First-principles data

Within vdW-DF-cx, Heusler Co$_{2}$GaMn (+1% biaxial strain in the (111) plane) is found to have a total magnetic moment per atom of 1.0 μB/atom. Experimentally, unstrained Co2GaMn (Fm-3m) has a saturation moment per atom of 1.02 μB.
Within HSE06, rhombohedral Cu$_{2}$Ir$_{2}$Ni (R$\bar{3}$m) (on the lattice of Ir2Cu2Pd) is found to have a total magnetic moment per atom of 0.2 μB/atom.
Within PBEsol, orthorhombic Ir$_{2}$Mn (Cmmm) (remark: doubtful: two programs disagree under PBEsol) is found to have a total magnetic moment per atom of 0.6 μB/atom.
Within optB86b-vdW, tetragonal AlFeNiTa (I$\bar{4}$m2) is found to have a total magnetic moment per atom of 0.3 μB/atom.
Within MS-B86bl, MnTiF6 (Fm-3m) is found to have a total magnetic moment per atom of 0.6 μB/atom.
Within vdW-DF2, Sc4HfZrCo6 (I4/mmm) is found to have a total magnetic moment per atom of 0.2 μB/atom.
Within HSE06, monoclinic CuGe$_{3}$NiO$_{8}$ (Cm) is found to have a total magnetic moment per atom of 0.2 μB/atom.
cubic Co$_{4}$FeNi$_{3}$ (Im$\bar{3}$m) was studied in r2SCAN, where its total magnetic moment per atom equals 1.6 μB/atom.
rhombohedral Ba$_{2}$LaO$_{6}$Ru (R$\bar{3}$) (-2% uniaxial strain along [11-20]) was studied in optB88-vdW (remark: not the ground state), where its total magnetic moment per atom equals 0.3 μB/atom.
Within LDA, rhombohedral AlH$_{6}$Ti (R$\bar{3}$) (on the lattice of CrAlH6) is found to have a total magnetic moment per atom of 0.1 μB/atom.
Within LDA, tetragonal CuF$_{4}$Sr (I4/mcm) is found to have a total magnetic moment per atom of 0.2 μB/atom.
Within LDA, orthorhombic CrGaIr$_{2}$O$_{8}$ (Immm) is found to have a total magnetic moment per atom of 0.1 μB/atom.
paramontroseite vanadium(IV) oxide (+2% biaxial strain in the (001) plane) was studied in r2SCAN, where its total magnetic moment per atom equals 0.3 μB/atom.
CaLa2VO6 (R-3) was studied in r2SCAN+D3(BJ), where its total magnetic moment per atom equals 0.1 μB/atom.
rhombohedral Au$_{4}$NiPt$_{3}$ (R$\bar{3}$m) was studied in r2SCAN (remark: doubtful), where its total magnetic moment per atom equals 0.1 μB/atom.
TiFeO3 (Amm2) was studied in HSEsol, where its total magnetic moment per atom equals 0.8 μB/atom.